First-principles data

Formula  Symmetry  Method  Remark  E_mix (ref. K₄Ta₃BiO₁₂ and Cs₄Ta₃BiO₁₂, both Im3̄m) [meV per atom]
Bi1 Cs3 K1 O12 Ta3  R3̄m, No. 166  MACE-MPA-0 (machine-learned potential)  doubtful: the cell and its end members may not have kept one structure  8.487
Bi1 Cs2 K2 O12 Ta3  Fmmm, No. 69  GGA-PBEsol  doubtful: the cell and its end members may not have kept one structure  6.199